Simulation summary

[rev-vdW-DF2] ScSb3S2Se2Te2 (Cm, no. 8): mean electron mass = 0.36 m_e
[vdW-DF-cx] Rb4HgP2 (R-3m, no. 166): mean electron mass = 0.29 m_e
[LDA] Nb2O5 (P-1, no. 2): mean electron mass = 1.02 m_e; vs lab value: Nb2O5 (α): electron mass = 4 m_e (oxygen-deficient, n-type, Seebeck effect)
[PBEsol+D3] hexagonal ZnTe (P6_3mc, no. 186), -1.5% biaxial strain parallel to (11-20): mean electron mass = 0.12 m_e; vs lab value: unstrained ZnTe (phase not stated): electron mass = 0.122 m_e (3.5 K, cyclotron resonance)
[HSE06] MgPb4SSe4 (I4/m), at 3 GPa: mean electron mass = 0.20 m_e
[r²SCAN] Cd2PbSe2Te (P3m1, no. 156), at the lattice parameters of Cd2HgSe2Te: mean electron mass = 0.36 m_e
[r²SCAN] SnGeO4 (Cmmm, no. 65), +2.4% biaxial strain parallel to (100): mean electron mass = 0.20 m_e
[r²SCAN] Pb8S5Se3 (C2/m), C2/m order with 46% unlike pairs (remark: doubtful): mean electron mass = 0.16 m_e
[r²SCAN] Mg2Zn3S5 (Imm2, no. 44), under uniaxial strain of -1% in the [010] direction: mean electron mass = 0.23 m_e
[r²SCAN] Ba2TlNbO6 (R-3, no. 148), +1.6% axial strain along [0001] at fixed cross-section: mean electron mass = 0.34 m_e
[SCAN] La2Zr2O7 (Fd-3m, no. 227), (001) in-plane biaxial strain of +2%, no out-of-plane cell relaxation: mean electron mass = 1.01 m_e
[HSE06] Cs2KRbMg2Cd2Sb4 (Fmm2, no. 42): mean electron mass = 0.17 m_e
[r2SCAN+D3(BJ)] C18H12N4 (P-1, no. 2), 0.5 GPa: mean electron mass = 1.16 m_e
[HSE06+D3(BJ)] C11H7N (P21), +1.5% biaxial strain in the (001) plane: mean electron mass = 2.97 m_e
[r²SCAN] Li2Ta2SeS3 (P3m1, no. 156): mean electron mass = 0.50 m_e
[r²SCAN] K2ZrTiO6 (Cm), +1.6% uniaxial strain along [100]: mean electron mass = 1.66 m_e
[r²SCAN] CN (Pnnm), at 16 GPa (remark: doubtful: the k-points may have missed a band edge, or a crossing of bands): mean electron mass = 0.95 m_e
[PBEsol] MgHCl (P6_3/mmc, no. 194), (11-20) in-plane biaxial strain of +2.25%, no out-of-plane cell relaxation: mean electron mass = 0.40 m_e
[HSE06+D3] C5H5NO (P4_12_12, no. 92), 6 GPa: mean electron mass = 2.02 m_e
[PBEsol] Sc3InAlN5 (R3m), +1.5% biaxial strain in the (10-10) plane, other dimensions held (remark: doubtful): mean electron mass = 0.45 m_e
[GAM] Si13C (Imm2, no. 44) (remark: doubtful: the gap is so narrow that the bands may be inverted): mean electron mass = 0.38 m_e
[r2SCAN+D3(BJ)] TiSn2S4Se2 (P-3m1, no. 164) (remark: doubtful): mean electron mass = 0.52 m_e
[r²SCAN] NiMn2NbO6 (P1) (remark: doubtful): mean electron mass = 2.76 m_e
[PBEsol] YbH4As2 (I4_1/amd, no. 141): mean electron mass = 0.42 m_e